Calculated properties

- monoclinic InSbSe (Cm, no. 8), tellurium-on-selenium substitution (Te(Se)) (site 2 of 2), 1 in 12: HSE06+D3(BJ) computed maximum bandgap in the neighbourhood of the Fermi energy 1.527 eV, computed highest occupied to lowest unoccupied eigenvalue gap 1.527 eV
- Pb2Se5 (P1), neutral Se vacancy (site 4 of 5), 35-atom cell, Pb-rich: BEEF-vdW (remark: doubtful: it includes the strain energy of another functional's geometry) energy of formation -0.01 eV